Compound	Space group	Functional	Remark	Alloy formation enthalpy from the R-3m parent compounds Ba3Sr3Sn2O2 and Ba3Sr3Ge2O2 [meV per atom]
Ba3GeO2SnSr3	R-3m, No. 166	AM05	doubtful: the cell and its end members may not have kept one structure	3.082